Calculated properties

monoclinic HfO2 (No. 14), H interstitial complexed with Ta at the Hf position (H_i–Ta_Hf), charge -1, spin 1/2, about C1 symmetry, nucleus: Hf with 7 O at 2.01 to 2.28 Å, 3.9 Å from the atom with the most spin; HSE06 (remark: hardly checked against measurements for such a metal; the isotropic part lacks core polarization); isotropic ¹⁷⁷Hf hyperfine coupling a: 6.96 MHz; axial ¹⁷⁷Hf hyperfine coupling b (A∥ = a + 2b): 0.40 MHz
amorphous SiO2 with 4.1 × 10¹⁴ OH groups/cm², reaction O-H* + SiMe(NMe2)3 → O-SiMe(NMe2)2* + HNMe2 (first ligand exchange), simulation cell of area 1.45 nm²; r²SCAN+rVV10 (remark: one patch of a glass that a learned potential made); zero-point correction to the activation barrier (from the adsorbed state): 0.04 eV; zero-point correction to the transition-state energy (relative to the separated reactants): 0.10 eV; zero-point correction to the adsorption energy before reaction: 0.07 eV; zero-point correction to the reaction energy (from the separated reactants to the separated products): 0.02 eV